First-principles data

With MACE-MPA-0+D3(BJ) (machine-learned potential), we obtain for NaTaSO2 in P4/mmm (-2% biaxial strain in the (110) plane) an E_strained − E_unstrained of 10.09 meV/atom and a mean in-plane normal stress in the tension-positive convention of -5.387 GPa.